Calculated properties

ordered TiCd0.75Hg0.25 [I4/mmm, no. 139]
functional: r2SCAN
remark: without LO-TO splitting
highest zone-center phonon frequency: 220 cm⁻¹

Hf3Al2B4 [R32], -1.6% uniaxial strain along [1-100]
functional: PET-OMAD-S (machine-learned potential)
lowest optical phonon at the zone centre (negative if imaginary): 107.6 cm⁻¹

ordered ZnS0.25Se0.25Te0.5 [P3m1, no. 156]
functional: DD-r²SCANH
calculated band gap: 1.75 eV

ordered Sn0.4Ge0.2Si0.4 [R-3m, no. 166], -0.8% biaxial strain in the (0001) plane
functional: PBEsol
density of states within about 0.2 eV of the Fermi level: 0.150 states/eV per atom
energy relative to the unstrained cell: 1.206 meV/atom
mean in-plane stress, positive in tension: -1.012 GPa

RbHI2 [C2/c, no. 15], on the lattice of CsHI2
functional: HSE06+BSE
binding energy of the lowest direct exciton: 1.376 eV
energy of the lowest bright exciton: 3.694 eV
refractive index at 589 nm with excitons: 2.026

AlLiCs2Cl6 [Fm-3m, no. 225], at 0.5 GPa
functional: r2SCAN
lowest optical phonon at the zone centre (negative if imaginary): 63.56 cm⁻¹
mean electronic relative permittivity: 2.898
long-wavelength refractive index (mean over directions): 1.702
birefringence (extraordinary less ordinary index): 0.000

ordered Cd0.2Hg0.4Zn0.4S [I-4m2, no. 119]
functional: PBEsol
hole mass (harmonic mean over directions): 0.189 m_e
shear modulus (Hill average): 21.58 GPa
Young's modulus (Hill average): 58.47 GPa
elastic constant C11: 101.5 GPa
elastic constant C12: 38.74 GPa

rock-salt SrO
functional: HSE06
calculated band gap: 4.72 eV
measured: band gap 5.8 eV

ZnTiSc2 [P4/mmm, no. 123]
functional: r2SCAN
density of states within about 0.2 eV of the Fermi level: 0.879 states/eV per atom
mean Fermi velocity: 2.346 10⁵ m/s

InCsI2 [R-3m, no. 166]
functional: mBEEF
hole mass (harmonic mean over directions): 1.933 m_e

Bi2Ni [C2/m, no. 12], at 1 GPa
functional: LDA
calculated band gap: 0.00 eV

PtRhTa [Imm2, no. 44]
functional: r2SCAN
volume: 15.4 Å³ per atom

ZnAuLaSb2 [P3m1, no. 156]
functional: r2SCAN
formation energy: -0.69 eV per atom

Mg2Cd3S3Se2 [R3m]
functional: PET-MAD-S 1.6+D3(BJ) (machine-learned potential)
shear modulus (Hill average): 17.05 GPa
Young's modulus (Hill average): 46.44 GPa
elastic constant C11: 82.57 GPa
elastic constant C12: 43.95 GPa
elastic constant C13: 38.92 GPa
elastic constant C33: 94.44 GPa

ordered InP0.625Sb0.375 [Pm, no. 6]
functional: PET-OMAD-S (machine-learned potential)
elastic Debye temperature: 228.1 K

CaMoN2 [P63/mmc]
functional: mTASK
remark: doubtful: the gap is so narrow that the bands may be inverted
hole mass (harmonic mean over directions): 0.253 m_e

Al4Sb3As [R-3m], at 6 GPa
functional: HSEsol
density of states within about 0.2 eV of the Fermi level: 0.322 states/eV per atom

TaPb2CGe2 [I-4m2]
functional: r2SCAN
formation energy: 0.98 eV per atom

LuNa3O3 [Pm-3m, no. 221]
functional: rSCAN
calculated smallest direct gap: 1.954 eV

SnSi5 [Imm2]
functional: LAK
hole mass (harmonic mean over directions): 0.217 m_e

ZrTiPtSe6 [P3m1]
functional: r²SCAN+D3(BJ)
volume: 22.9 Å³ per atom

Al2Ga3P2N3 [R3m, no. 160]
functional: HSE06
density of states within about 0.2 eV of the Fermi level: 0.039 states/eV per atom

CuY2Te [R3m, no. 160]
functional: HSE06
volume: 26.8 Å³ per atom

ordered Hg0.25Zn0.25Cd0.5Te [Pmm2, no. 25]
functional: PBEsol
volume: 32.6 Å³ per atom